First-principles data

With HSE, we obtain for orthorhombic Nb₂BiLiO₇ [Aem2] a volume of 13.8 A^3/atom.